Computed values

DFT-r2SCAN run on Fe4Rh2Ir3 (space group C2/m, monoclinic) finished: principal EFG component Vzz at the Rh site = 3.12 ×10²¹ V/m², Rh quadrupolar asymmetry parameter ηQ = 0.67
DFT-r2SCAN run on Sc2Ir5InSi2 (space group P4/mbm) finished: elastic stiffness constant C11 = 322 GPa, elastic stiffness constant C12 = 136 GPa, elastic stiffness constant C13 = 149 GPa, elastic stiffness constant C33 = 389 GPa, elastic stiffness constant C44 = 108 GPa, elastic stiffness constant C66 = 118 GPa
DFT-r2SCAN run on CsK2RhO4 (space group I-42m, tetragonal) finished: number of electrons in occupied 5p states per Cs atom = 5.9, mean energy of the filled cesium 5p states measured from the valence band edge = -8.98 eV, number of electrons in occupied 3p states per K atom = 5.9, mean energy of the filled potassium 3p states measured from the valence band edge = -13.67 eV, number of electrons in occupied 4d states per Rh atom = 6.7, mean energy of the filled rhodium 4d states measured from the valence band edge = -4.69 eV
r²SCAN+rVV10 run on Y6AsTe3Se2 (space group C2/m) finished: ρλ along the worst axis = 49.7 ×10⁻¹⁶ Ω m²
r²SCAN+U run on La3Al2MoO9 (space group P-3m1, trigonal) finished: number of electrons in occupied 4d states per Mo atom = 4.1, mean energy of the filled molybdenum 4d states measured from the valence band edge = -3.38 eV, number of electrons in occupied 2p states per O atom = 5.0, mean energy of the filled oxygen 2p states measured from the valence band edge = -4.26 eV
DFT-r2SCAN run on Ba2CaSn2 (space group C2/m, monoclinic) finished: bulk modulus K = 27 GPa
DFT-r2SCAN run on ScAgGaSn (space group Pmmm, orthorhombic) finished: interband imaginary permittivity ε″ at 0.5 eV = 29, interband imaginary permittivity ε″ at 0.75 eV = 34, interband imaginary permittivity ε″ at 1 eV = 31, interband imaginary permittivity ε″ at 1.25 eV = 34, interband imaginary permittivity ε″ at 1.5 eV = 33, interband imaginary permittivity ε″ at 2 eV = 25
DFT-r2SCAN run on K2PdBrF3 (space group Amm2, orthorhombic) finished: formation energy from the elements = -2.12 eV/atom
GW (G₀W₀@r²SCAN) run on Ag2MgGeSe4 (space group I-4, tetragonal) finished: quasiparticle weight at the valence band maximum = 0.76, quasiparticle weight at the conduction band minimum = 0.79
DFT-r2SCAN run on NiPdP (space group P4/nmm, tetragonal) finished: avg. Bader vol. (Ni) = 9.8 Å^3, avg. Bader vol. (Pd) = 15.3 Å^3, avg. Bader vol. (P) = 13.4 Å^3
r²SCAN+U shifted to the HSE06 gap run on Cs4CaNi3F12 (space group R-3m, rhombohedral) finished: ordinary index no at 589 nm (E ⊥ c) = 1.55, n (E ∥ c, λ = 589 nm) = 1.56
DFT-r2SCAN run on NbCoGa (space group P6_3/mmc, hexagonal) finished: principal EFG component Vzz at the Nb site = -9.53 ×10²¹ V/m², Nb quadrupolar asymmetry parameter ηQ = 0.05, absolute value of eQV_zz/h at the niobium nucleus = 73.7 MHz, highest pure quadrupole resonance frequency of niobium = 12.3 MHz, principal EFG component Vzz at the Co site = 6.30 ×10²¹ V/m², Co quadrupolar asymmetry parameter ηQ = 0.16
DFT-r2SCAN run on MgHfNiCu (space group F-43m, cubic) finished: position of the reflectivity dip = 510 nm, R at the reflectance dip = 37 %
DFT-r2SCAN run on Ba3CrNp2O9 (space group P-3m1, trigonal) finished: magnetization = 0.10 T
DFT-HSE06 run on BaMgSbF7 (space group P2_1/c, monoclinic) finished: theoretical E_gap = 6.18 eV
DFT-r2SCAN run on Zr2FeNiSb2 (space group I-42d) finished: electron DOS mass mde = 1.5 m0, Nc at 300 K = 4.6e+19 per cm³, E_CB2 − E_CB1 = 0.00 eV, effective mass of holes = 1.9 m0, density of states effective mass of holes = 6.7 m0, effective DOS Nv (T = 300 K) = 4.4e+20 per cm³
DFT-r2SCAN run on Cu4Au4In (space group I4/m) finished: color coordinate L* = 82, color coordinate a* = 7, CIELAB yellow-blue coordinate b* = 4, chroma in the CIE L*a*b* colour space = 8
DFT-r2SCAN run on FeAgZn2 (space group R-3m, rhombohedral) finished: small-sphere absorption in water over the 400–700 nm range = 17 μm²/μm³, small-sphere absorption in water over the 700–1350 nm range = 3.2 μm²/μm³
r²SCAN+rVV10 run on BaYAgTe3 (space group P2_1/m, monoclinic) finished: electron effective mass me* along the b direction = 0.27 m0, effective mass mn* for electrons 3° away from the a axis = 0.35 m0, electron effective mass at 3° from the normal to the ab plane = 7.2 m0
r²SCAN + spin-orbit coupling run on CaYAuS3 (space group Cmcm, orthorhombic) finished: valence-band spin splitting = 0.00 meV, valence-band linear Rashba/Dresselhaus spin-splitting coefficient = 0.00 eV Å, CB spin splitting = 0.00 meV, spin-splitting parameter α of the conduction band = 0.00 eV Å
r²SCAN+rVV10 run on K3BiAs6Se12 (space group P-3, trigonal) finished: electron DOS mass mde = 0.56 m0, Nc at 300 K = 1.1e+19 per cm³, E_CB2 − E_CB1 = 0.07 eV, effective mass of holes = 1.3 m0, density of states effective mass of holes = 1.9 m0, effective DOS Nv (T = 300 K) = 6.4e+19 per cm³
DFT-HSE06 run on Ba2InP2 (space group Cmc2_1, orthorhombic) finished: theoretical E_gap = 0.00 eV
DFT-r2SCAN run on FrSc(CO3)2 (space group C2/c, monoclinic) finished: electron effective mass me* along the b direction = 0.85 m0, effective mass mn* for electrons 11° away from the a axis = 0.91 m0, electron effective mass at 11° from the normal to the ab plane = 2.1 m0
DFT-r2SCAN run on scheelite-type EuMoO4 finished: relative change in magnetic moment per unit volumetric strain, (dM/M)/(dV/V) = -0.01, modulus of hydrostatic compression = 79.9 GPa